| crystal | case | method | remark | ¹⁷O quadrupolar coupling constant C_Q [MHz] |
|---|---|---|---|---|
| melt-quenched amorphous InGaZnO4 (quench rate 270 K/ps) | O atom (bonded to 1 Ga and 2 Zn; 3.01 Å from the defect) at an O vacancy (charge +2; the missing O was bonded to 1 Ga and 2 Zn; nearest metals Zn at 2.2 Å, Zn at 2.4 Å, Ga at 2.5 Å, Ga at 2.7 Å and Ga at 2.7 Å) | HSE06 on r2SCAN geometries | such values missed their lab check; a learned potential made the glass; includes a lasting rearrangement of the glass | 5.65 |